With vdW-DF-cx, we obtain for Heusler GaRu2Nb a DOS within ~0.2 eV of EF of 0.073 states/eV per atom.
With r2SCAN, we obtain for ZnBeSe2 (space group I-42d) a ΔE (vs. Pmn21 phase) of -10.11 meV per atom.
Calculations on Ag3Cs3As2 (space group R-3m) with PET-OMAD-S (machine-learned potential) yield a softest optical mode frequency at q = 0 (negative if unstable) of 36.75 cm^-1.
Calculations on kotulskite (palladium monotelluride) (space group P63/mmc) with r2SCAN (remark: without LO-TO splitting) yield a highest phonon wavenumber at q = 0 (without LO–TO splitting) of 167 cm^-1.
Calculations on Al2V2Zr (space group P4/mbm) (at the lattice parameters of ZrTi2Al2) with PBEsol yield a DOS within ~0.2 eV of EF of 0.998 states/eV per atom.
With PBEsol, we obtain for YNaSeTe (space group R3m) an average electron effective mass of 0.46 m0.
With PBEsol, we obtain for PdTl2F3Br (space group Amm2) an isotropic aggregate VS of 1.071 km s⁻¹ and a θD from elastic constants of 128.0 K.
With rev-vdW-DF2, we obtain for BaSr2CaTe4 (space group P2/m) a directionally averaged hole effective mass (harmonic mean) of 0.279 m0, a Voigt–Reuss–Hill shear modulus of 23.19 GPa, a Hill-averaged Young's modulus of 57.46 GPa, a Poisson's ratio (Hill) of 0.239 and a longitudinal wave velocity of the polycrystalline aggregate of 3.759 km s⁻¹.
Calculations on Co2SiGe2 (space group P-3m1) (on the lattice of Co2GaGe2) with LDA yield a DOS within ~0.2 eV of EF of 0.548 states/eV per atom.
With TM, we obtain for Mg4ZrAg (space group P4/mmm) an E_form of -0.05 eV per atom.
Calculations on zircon-type titanium orthosilicate with HSE06+BSE yield a binding energy of the first direct exciton of 0.465 eV, an energy of the first bright exciton of 4.046 eV and an index of refraction n at a wavelength of 589 nm accounting for electron-hole attraction of 2.383.
Calculations on ZrCoZn (space group Cmcm) (+1.6% uniaxial strain along [001]) with r2SCAN yield a lattice parameter along the a axis of 3.981 Å, a lattice constant b of 8.899 Å, a c of 5.166 Å, a density of 7.822 g/cc, a ⟨dNN⟩ of 2.565 Å and a shortest Zr–X distance (X in the first shell) of 2.647 Å.